Within DFT-PBEsol, Al<sub>4</sub>Ga<sub>2</sub>N<sub>5</sub>P [P3m1] (remark: without LO-TO splitting) is found to have a highest optical phonon frequency at Γ of 780 1/cm.

Within DFT (r2SCAN), VRb<sub>2</sub>KO<sub>4</sub> [I-42m] (at 2.5 GPa) (remark: without LO-TO splitting) is found to have a highest optical phonon frequency at Γ of 839 1/cm.

SrIrZn2 [R3m] (-4.5% biaxial strain in the (0001) plane, other dimensions held) was studied in HSE12s (remark: without LO-TO splitting), where its highest optical phonon frequency at Γ equals 277 1/cm.

Within PET-OMat-S (machine-learned potential), RbYIn2F6 [R3] (remark: without LO-TO splitting) is found to have a highest optical phonon frequency at Γ of 434 1/cm.